Calculated properties

Task: estimate the DFT-PBEsol result for V₂PdAu₅ in I4/mmm (remark: doubtful: the cell and its end members may not have kept one structure).
Answer: mixing energy relative to VPd₃ and VAu₃ in the Pm3̄m structure 1.128 meV atom⁻¹

Task: estimate the SevenNet-0 (machine-learned potential) result for V₂Pd₃Au₃ in Fmmm (remark: doubtful: the cell and its end members may not have kept one structure).
Answer: mixing energy relative to VPd₃ and VAu₃ in the Pm3̄m structure -25.03 meV atom⁻¹

Task: estimate the hybrid DFT (HSE06) result for V₂Pd₅Au in I4/mmm (remark: not the ground state; doubtful: it includes the strain energy of another functional's geometry).
Answer: mixing energy relative to VPd₃ and VAu₃ in the Pm3̄m structure -52.12 meV atom⁻¹